Simulation summary

With r2SCAN+rVV10, we obtain for a Pca2_1 ZrO2 (111) slab in vacuum (6 cation layers) (polar axis c, 1×2 cell, with 2 × (OH⁻ added on the positive face and H⁺ added on the negative face) per 92 Å² cell) (remark: not checked against measurements) an average Bader charge per cation in cation layer 1 from the P+ surface of 2.66 e, an average Bader charge per cation in cation layer 2 from the P+ surface of 2.68 e, an average Bader charge per cation in cation layer 3 from the P+ surface of 2.68 e, an average Bader charge per cation in cation layer 4 from the P+ surface of 2.68 e, an average Bader charge per cation in cation layer 5 from the P+ surface of 2.68 e and an average Bader charge per cation in cation layer 6 from the P+ surface of 2.65 e.

Calculations on a free-standing (101) film of 8 cation layers cut from polar orthorhombic (Pca21) Hf0.5Zr0.5O2 (polar axis c, Hf and Zr in alternate planes, with 2 × (F⁻ added on the positive face and O replaced by F on the negative face) per 37 Å² cell) with r2SCAN+rVV10 (remark: not checked against measurements; it may have no barrier to the lower form; only metastable) yield an average Bader charge per cation in cation layer 1 from the P+ surface of 2.63 e, an average Bader charge per cation in cation layer 2 from the P+ surface of 2.67 e, an average Bader charge per cation in cation layer 3 from the P+ surface of 2.67 e, an average Bader charge per cation in cation layer 4 from the P+ surface of 2.67 e, an average Bader charge per cation in cation layer 5 from the P+ surface of 2.67 e and an average Bader charge per cation in cation layer 6 from the P+ surface of 2.67 e.